Simulation summary

Within HSE06, Ta2SrBaO6 (space group No. 123) (+3.6% shear strain between [001] and [110]) is found to have a DOS within ~0.2 eV of E_F of 0.210 states/eV per atom, an E_strain of 3.279 meV/atom and a shear stress σ_s of 2.273 GPa. Within optB88-vdW, Sc2Pd2PBiO2 (space group No. 99) is found to have a DOS within ~0.2 eV of E_F of 0.602 states/eV per atom. WTaS2Se2 (space group No. 156) (+1% biaxial strain in the (0001) plane) was studied in LDA, where its DOS within ~0.2 eV of E_F equals 0.448 states/eV per atom. ZnPt2Rh (space group No. 65) (-4.5% biaxial strain in the (001) plane, other dimensions held) was studied in r2SCAN+SOC, where its DOS within ~0.2 eV of E_F equals 0.683 states/eV per atom, its average band velocity magnitude at E_F equals 5.205 10⁵ m/s, its E_strain equals 116.9 meV/atom and its mean in-plane stress (negative in compression) equals -32.63 GPa. Zn6ScY (space group No. 123) was studied in PBEsol, where its DOS within ~0.2 eV of E_F equals 0.312 states/eV per atom. Within HISS, Zn4Au (space group No. 139) (remark: doubtful: this method may have relaxed the cell to another structure than the given one) is found to have a DOS within ~0.2 eV of E_F of 0.212 states/eV per atom. Within LAK, CrTi2 (space group No. 63) (-0.5% biaxial strain in the (001) plane) is found to have a DOS within ~0.2 eV of E_F of 1.240 states/eV per atom. MoTa4Ti (space group No. 12) (-0.75% uniaxial strain along [100]) was studied in HSE06, where its DOS within ~0.2 eV of E_F equals 0.908 states/eV per atom, its E_strain equals 0.638 meV/atom and its longitudinal stress in uniaxial tension (+) or compression (−) equals -1.560 GPa.